Calculated properties

wurtzite AlN (P63mc), Ca on Al's site next to Mg on Al's site, in its lowest form at each charge
functional: DFT-HSE06
remark: not checked against measurements
V$_{rel}$ (q = -1, E$_{F}$ = VBM): 16.8 Å3
relaxation volume of the defect with charge -1, electron chemical potential at the CBM: 9.8 Å3
strain derivative of the defect formation energy, dE_f/dε, for biaxial tension in the (001) plane, q = -1, E$_{F}$ at the VBM: -516 meV/%
strain sensitivity of the defect formation energy under [100] uniaxial tensile stress, signed minimum over orientations (q = -1, Fermi level at VBM): -184 meV/%
maximum strain derivative of the defect formation energy over orientations, uniaxial tension along [100], charge state -1, Fermi level at the VBM: -183 meV/%

cubic GaP, Ag$_{\mathrm{Ga}}$, most stable geometry for each charge state
functional: DFT-r2SCAN
remark: the spin is unsure; not checked against measurements
defect relaxation volume for q = 0: 4.2 Å3
lowest (most negative or least positive) strain derivative of the formation energy among defect orientations, (001) biaxial tension, q = 0: -60 meV/%
biaxial strain coefficient of the defect formation energy ((001) plane, tensile positive), highest value over all orientations, charge state 0: -10 meV/%
strain derivative of the defect formation energy for uniaxial stress along [110] (tensile strain positive), charge state 0, minimum over defect orientations: -67 meV/%
highest slope of formation energy vs. tensile strain among defect orientations, uniaxial stress along [110], charge 0: 8 meV/%

NiSi (#62), O$_{\mathrm{i}}$, another low-energy site, O with 2 Si and 1 Ni neighbors, 1.32 Å from the nearest ideal Si lattice position
functional: DFT-r2SCAN
remark: rough, from a coarse k-mesh
relaxation volume ΔV$_{rel}$: 11.9 Å3

zinc blende GaAs (#216), (Mg$_{\mathrm{Ga}}$–Si$_{\mathrm{Ga}}$) defect complex, most stable geometry for each charge state
functional: DFT-r2SCAN
defect relaxation volume for q = 0: 3.9 Å3
lowest (most negative or least positive) strain derivative of the formation energy among defect orientations, (001) biaxial tension, q = 0: -27 meV/%
biaxial strain coefficient of the defect formation energy ((001) plane, tensile positive), highest value over all orientations, charge state 0: -17 meV/%
strain derivative of the defect formation energy for uniaxial stress along [110] (tensile strain positive), charge state 0, minimum over defect orientations: -15 meV/%
highest slope of formation energy vs. tensile strain among defect orientations, uniaxial stress along [110], charge 0: -7 meV/%

OsAl (#221), He bound to the Os vacancy, He coordinated by 8 Al and 6 Os
functional: DFT-r2SCAN
remark: rough, from a coarse k-mesh
relaxation volume ΔV$_{rel}$: 1.0 Å3

θ-Al$_{2}$O$_{3}$ (#12), Co$_{\mathrm{i}}$, at the lowest point of the migration energy curve
functional: DFT-HSE06
remark: a rival form or path lies close; not checked against measurements
defect relaxation volume for q = 0: 11.8 Å3

beta-Ga$_{2}$O$_{3}$, (Ca$_{\mathrm{Ga}}$–Cl$_{\mathrm{O}}$) defect complex, most stable geometry for each charge state
functional: DFT-HSE06
remark: not checked against measurements
defect relaxation volume for q = 0: 21.8 Å3
formation energy sensitivity to equibiaxial tensile strain in the (001) plane for the defect with charge 0, ∂E$_{form}$/∂ε: -309 meV/%
strain derivative of the defect formation energy under uniaxial tension along [100], charge state 0: -68 meV/%

zinc blende BN, (Mg$_{\mathrm{B}}$–Si$_{\mathrm{B}}$) defect complex, most stable geometry for each charge state
functional: DFT-HSE06
remark: not checked against measurements
defect relaxation volume for q = 0: 16.5 Å3
lowest (most negative or least positive) strain derivative of the formation energy among defect orientations, (001) biaxial tension, q = 0: -662 meV/%
biaxial strain coefficient of the defect formation energy ((001) plane, tensile positive), highest value over all orientations, charge state 0: -626 meV/%
strain derivative of the defect formation energy for uniaxial stress along [110] (tensile strain positive), charge state 0, minimum over defect orientations: -353 meV/%
highest slope of formation energy vs. tensile strain among defect orientations, uniaxial stress along [110], charge 0: -301 meV/%